First-principles data

| compound | space group | functional | result |
|---|---|---|---|
| Na<sub>2</sub>AgPbF<sub>6</sub> | R3, No. 146 | r2SCAN | spectral position of the reflectivity minimum 610 nm; reflectivity at the dip wavelength 0.0 % |
| Al3Sn(BO3)4 | R32 | r2SCAN shifted to the HSE06 gap | real part of the refractive index at 589 nm with the electric field perpendicular to c 1.68; refractive index n<sub>c</sub> at 589 nm 1.54 |
| Sr<sub>2</sub>BiCmO<sub>6</sub> | P2<sub>1</sub>/c, No. 14 | r2SCAN | Cm 5f PDOS per atom integrated over occupied states 7.1; ε_5f − E<sub>VBM</sub> (Cm, occupied states) -1.02 eV; electron occupation of the 2p subshell per oxygen atom 5.0; O 2p-band center vs. VBM (occupied states) -2.64 eV |
| La<sub>2</sub>In<sub>3</sub>NpTe<sub>6</sub> | C2/m, No. 12 | r2SCAN+rVV10 | calculated minimum direct band gap 0.87 eV; calculated SOC-corrected band gap 0.41 eV |